Simulation summary

* Ba4Co2Sc2O11 (R-3m): r2SCAN+U energy of the lowest non-ferromagnetic order relative to the ferromagnetic state -10.2 meV per magnetic atom